Computed values

Q: What does DFT-HSE06 give for tetragonal AuAgIn in I4mm, No. 107?
A: The electronic density of states near the Fermi level (within about 0.4 eV) is 0.285 states/eV per atom.

Q: What does DFT-r2SCAN give for orthorhombic GdPd₂GaSi₂ in Cmmm, No. 65?
A: The electronic density of states near the Fermi level (within about 0.4 eV) is 0.288 states/eV per atom, the spin polarization ratio near the Fermi energy is -0.88 %, the modulus of rigidity (Hill average) is 58.94 GPa, the modulus of elasticity (Hill average) is 154.3 GPa, the frequency of the highest optical mode at Γ in the computed cell is 366.5 cm^-1 and the maximum site-projected spin moment is 7.098 Bohr magnetons.

Task: estimate the DFT-HSE06 result for a Pb atom occupying a Mg lattice site in tetragonal SrMgAu₅ in I4̄m2, No. 119 (on 1 of 4 sublattice sites).
Answer: electronic density of states near the Fermi level (within about 0.4 eV) 0.278 states/eV per atom

Task: estimate the MS-B86bl result for a Hf atom occupying a Zr lattice site in cubic Laves phase ZrCo₂ (on 1 of 8 sublattice sites).
Answer: electronic density of states near the Fermi level (within about 0.4 eV) 1.218 states/eV per atom

Task: estimate the r2SCAN+rVV10 result for an Ag atom occupying a Mn lattice site in B2 NiMn (on 1 of 16 sublattice sites).
Answer: electronic density of states near the Fermi level (within about 0.4 eV) 0.437 states/eV per atom, spin polarization ratio near the Fermi energy -28.44 %, total spin moment ms of the cell 71.55 Bohr magnetons and maximum site-projected spin moment 3.852 Bohr magnetons

Q: What does DFT-HSE06 give for a Lu atom occupying a Sc lattice site in cubic CaScZn₄ in F4̄3m, No. 216 (on 1 of 4 sublattice sites)?
A: The electronic density of states near the Fermi level (within about 0.4 eV) is 0.405 states/eV per atom.

Task: estimate the DFT-HSE06 result for orthorhombic AlFe₁₉Si₁₂ in Amm2, No. 38.
Answer: electronic density of states near the Fermi level (within about 0.4 eV) 0.242 states/eV per atom, spin polarization ratio near the Fermi energy -25.30 % and maximum site-projected spin moment 2.666 Bohr magnetons

Task: estimate the DFT-HSE06 result for MgScMoO4 in Imma.
Answer: electronic density of states near the Fermi level (within about 0.4 eV) 0.235 states/eV per atom